PBE0-D3(BJ)/SMD//B3LYP-D4 with no outer waters predicts that the aqueous conversion of [Hf(C4H3O6)(OH)(H2O)3] (capped octahedral, singlet, ligand bound by 1 alcohol O and 2 carboxyl O, protonated at alcohol O) to [Hf(C4H4O6)(OH)2(H2O)2] (pentagonal bipyramidal, singlet, ligand bound by 1 alcohol OH and 2 carboxyl O, protonated at alcohol O and coordinated alcohol O) (balanced by liquid water; ligand, in any protonation state: L-tartrate) (remark: not checked against measurements) has a ΔG° at 25 °C of 4.4 kJ/mol.
PBE0-D3(BJ)/SMD//B3LYP-D4 with no outer waters predicts that the aqueous conversion of [SrF(H2O)7]⁺ (distorted square antiprismatic, singlet) to [SrF(H2O)6]⁺ (pentagonal bipyramidal, singlet) (balanced by liquid water) (remark: not checked against measurements) has a ΔG° at 25 °C of 9.6 kJ/mol.
LC-ωPBE-D3(BJ)/SMD//B3LYP-D4 with no outer waters gives the aqueous conversion of C3H4O4 (singlet, protonated at carboxyl O ×2) to C3H4O4 (singlet, closed by a hydrogen bond from an acidic OH to another of its oxygens, protonated at carboxyl O ×2) (ligand, in any protonation state: malonate) (remark: not checked against measurements) a ΔG° at 25 °C of -5.3 kJ/mol.
LC-ωPBE-D3(BJ)/SMD//B3LYP-D4 with no outer waters gives the aqueous conversion of [MnF(OH)(H2O)4] (octahedral, sextet) to [MnF(OH)(H2O)2] (tetrahedral, sextet) (atom balance closed with H2O(liq)) (remark: not checked against measurements) a ΔG° at 25 °C of -12.1 kJ/mol.
LC-ωPBE-D3(BJ)/SMD//B3LYP-D4 with no outer waters predicts that the aqueous conversion of [Zr(CH4N2O)(OH)4(H2O)] (distorted octahedral, singlet, ligand bound by 1 carbonyl O) to [Zr(CH4N2O)(OH)4] (trigonal bipyramidal, singlet, ligand bound by 1 carbonyl O) (balanced by liquid water; ligand, in any protonation state: urea) (remark: not checked against measurements) has a ΔG° at 25 °C of 5.9 kJ/mol.
LC-ωPBE-D3(BJ)/SMD//B3LYP-D4 with no outer waters gives the aqueous conversion of [Y(NH3)(OH)(H2O)6]²⁺ (dodecahedral, singlet) to [Y(NH3)(OH)(H2O)4]²⁺ (octahedral, singlet) (atom balance closed with H2O(liq)) (remark: not checked against measurements) a ΔG° at 25 °C of -6.1 kJ/mol.
PBE0-D3(BJ)/SMD//B3LYP-D4 with no outer waters gives the aqueous conversion of [Ce(H2PO4)(H2O)8]³⁺ (tricapped trigonal prismatic, singlet, ligand bound by 1 phosphoryl O, protonated at phosphoryl O ×2) to [Ce(H2PO4)(H2O)7]³⁺ (square antiprismatic, singlet, ligand bound by 1 phosphoryl O, protonated at phosphoryl O ×2) (balanced by liquid water; ligand, in any protonation state: phosphate) (remark: not checked against measurements) a ΔG° at 25 °C of -9.1 kJ/mol.
LC-ωPBE-D3(BJ)/SMD//B3LYP-D4 with no outer waters predicts that the aqueous conversion of [Pb(C3H4N2)(H2O)4]²⁺ (roughly square pyramidal, singlet, ligand bound by 1 ring N, protonated at ring N) to [Pb(C3H4N2)(H2O)2]²⁺ (trigonal pyramidal, singlet, ligand bound by 1 ring N, protonated at ring N) (balanced by liquid water; ligand, in any protonation state: pyrazole) (remark: not checked against measurements) has a ΔG° at 25 °C of -7.9 kJ/mol.
ωB97M-V/SMD//B3LYP-D4 with no outer waters gives the aqueous conversion of [Zn(NH2OH)(H2O)5]²⁺ (octahedral, singlet, ligand bound by 1 amine N, protonated at O on N) to [Zn(NH2OH)(H2O)4]²⁺ (trigonal bipyramidal, singlet, ligand bound by 1 amine N, protonated at O on N) (balanced by liquid water; ligand, in any protonation state: hydroxylamine) (remark: not checked against measurements; a structure keeps a stray imaginary mode) a ΔG° at 25 °C of 8.2 kJ/mol.
PBE0-D3(BJ)/SMD//B3LYP-D4 with no outer waters gives the aqueous conversion of [In(C4H4O6)(H2O)4]⁺ (octahedral, singlet, ligand bound by 1 alcohol O and 1 carboxyl O, protonated at alcohol O and carboxyl O) to [In(C4H5O6)(OH)(H2O)4]⁺ (octahedral, singlet, ligand bound by 1 carboxyl O, protonated at alcohol O ×2 and carboxyl O) (balanced by liquid water; ligand, in any protonation state: L-tartrate) (remark: not checked against measurements) a ΔG° at 25 °C of 15.7 kJ/mol.
LC-ωPBE-D3(BJ)/SMD//B3LYP-D4 with no outer waters predicts that the aqueous conversion of [Ni(C2H4NO2)(OH)(H2O)3] (octahedral, triplet, ligand bound by 1 amine N and 1 carboxyl O) to [Ni(C2H4NO2)(OH)(H2O)2] (square pyramidal, triplet, ligand bound by 1 amine N and 1 carboxyl O) (balanced by liquid water; ligand, in any protonation state: glycinate) (remark: not checked against measurements) has a ΔG° at 25 °C of 1.1 kJ/mol.
PBE0-D3(BJ)/SMD//B3LYP-D4 with no outer waters predicts that the aqueous conversion of HSO3⁻ (singlet, protonated at O) to HSO3⁻ (singlet, protonated at S) (ligand, in any protonation state: sulfite) (remark: not checked against measurements) has a ΔG° at 25 °C of -12.4 kJ/mol.